Simulation summary

compound  symmetry  method  result
Co2Rh9Zn  P4/mmm  r2SCAN  d$_{NN}$(Co–Rh) 2.61 Å; d$_{NN}$(Rh–Rh) 2.64 Å; d$_{NN}$(Rh–Zn) 2.66 Å
orthorhombic Mo$_{2}$Na$_{2}$O$_{7}$  Cmce  r2SCAN  d$_{NN}$(Mo–O) 1.72 Å; d$_{NN}$(Na–O) 2.36 Å
NiRhIrO6  P-31c  r²SCAN+U  d$_{NN}$(Ir–O) 1.94 Å; d$_{NN}$(Rh–O) 1.97 Å; d$_{NN}$(Ni–O) 2.07 Å
K2RuONI5  Pnma  r²SCAN+rVV10  d$_{NN}$(O–N) 1.15 Å; d$_{NN}$(Ru–N) 1.72 Å; d$_{NN}$(Ru–I) 2.73 Å; d$_{NN}$(K–I) 3.63 Å
Sr2Rh2Cu3  C2/m  r2SCAN  d$_{NN}$(Rh–Cu) 2.52 Å; d$_{NN}$(Sr–Rh) 2.88 Å
tetragonal Sn$_{4}$NiCo  P4/mmm  r2SCAN  d$_{NN}$(Co–Sn) 2.66 Å; d$_{NN}$(Ni–Sn) 2.68 Å
Tl5IF4  C2/m  r²SCAN+rVV10  d$_{NN}$(Tl–F) 2.47 Å; d$_{NN}$(Tl–I) 3.30 Å
Zr5ZnBi3  P63/mcm  r2SCAN  d$_{NN}$(Zr–Zn) 2.76 Å; d$_{NN}$(Zr–Zr) 2.96 Å; d$_{NN}$(Zr–Bi) 3.01 Å